DFT results

## UPt3 in P63/mmc, (0001) surface, 5.0 Å film
mBEEF results
remark: doubtful: it includes the strain energy of another functional's geometry
surface energy γ: 1.28 J m⁻²